First-principles data

1. davemaoite (CaSiO₃) [#221], calcium-site iridium, 1 in every 7 substituted: DFT-LDA M_tot per cell 3 Bohr magnetons, maximum atom-resolved spin moment 2.227 Bohr magnetons
2. MgCr5Se8 [I-4m2], Mo substituting for Cr (4-fold site), 1 in 10: DFT (PBEsol) substitution energy 1.57 eV
3. rock salt ScS: hybrid DFT (HSE06) average DOS within approximately ±0.4 eV of the Fermi level 0.457 states/eV per atom
4. tetragonal Ba₃Ta₂O₇ [#139]: DFT (r2SCAN) average DOS within approximately ±0.4 eV of the Fermi level 0.242 states/eV per atom